Computed values

PdNiSi2 (space group P21/m), (001) surface, 5.8 Å film by DFT-r2SCAN => work function φ 4.64 eV
Ta2Si (101) (space group I4/mcm), 9.7 Å thick film by DFT-PBEsol => work function φ 4.08 eV